Simulation summary

Compound  Space group  measured  Functional  E_f [eV per atom]
BiThN  P4/nmm  -  DFT (r2SCAN)  -1.40
Be(N3)Cl  P2/c  -  r2SCAN+rVV10  -0.45
NaYPd2As2  P6_3/mmc  -  DFT (r2SCAN)  -0.88
LaMg2P2  P-3m1  -  r2SCAN+rVV10  -1.15
SrZr3N4  R-3m  -  DFT (r2SCAN)  -1.76
Mg2PdSb  Fm-3m  -  DFT (r2SCAN)  -0.36
BaHoCo2O6  R3  -  DFT (PBEsol)  -1.98
Mg2TlPb  Fm-3m  -  DFT (r2SCAN)  -0.05
AgBiSnS3  Pmc2_1  -  DFT (r2SCAN)  -0.33
LaOBr  P4/nmm  -  r2SCAN+rVV10  -3.33
Cs3BAs2  C2/c  -  r2SCAN+rVV10  -0.56
CaSn  P4/mmm  CaSn (Cmcm): formation enthalpy -38 kcal/mol, or -0.824 eV/atom (298 K)  DFT (r2SCAN)  -0.69
Li2B5N5(BH4)2  P1  -  r2SCAN+rVV10  -0.82
NaPb2SbTe4  P2/m  -  r2SCAN+rVV10  -0.48
Li2AlGe  Fm-3m  -  DFT (r2SCAN)  -0.16
K2Mo5ReS6  Pm  -  r2SCAN+rVV10  -0.85
Cd4AsSe2Cl  Pm  -  r2SCAN+rVV10  -0.63
Cs3AuO  R3c  -  r2SCAN+rVV10  -0.80
RuAsSe  P2_1/c  -  r2SCAN+rVV10  -0.50
Pt5PbGe  P4/mmm  -  DFT (r2SCAN)  -0.26
NaZn2BO4  Pmn21  -  DFT (r2SCAN)  -2.00
WTe2  P-6m2  WTe2 (Pmn21): formation enthalpy -38 kJ/mol, or -0.131 eV/atom (single crystal, 298.15 K, fluorine combustion calorimetry)  r2SCAN+D4  -0.06
Ni3In2Bi  P6/mmm  -  DFT (r2SCAN)  -0.07
PbSnCl2  R-3m  -  r2SCAN+rVV10  -0.58
PbSn2As3  C2/m  -  r2SCAN+rVV10  -0.04
PbGe2S3  Pnma  -  r2SCAN+rVV10  -0.41
Tl2HgSiTe4  I-42m  -  r2SCAN+rVV10  -0.26
Pd2Au  Pnma  -  DFT (r2SCAN)  -0.07
Al(IO3)2F  P4bm  -  DFT (r2SCAN)  -1.22
Na2BrO(ClO2)  Pm  -  DFT (r2SCAN)  -0.75
BaB6  Pm-3m  formation enthalpy -79.6 kcal/mol, or -0.493 eV/atom (298 K)  DFT (r2SCAN)  -0.50
TlF-I  -  TlF (rhomb, Pbcm): formation enthalpy -325.5 kJ/mol, or -1.687 eV/atom (298 K)  r2SCAN+rVV10  -1.87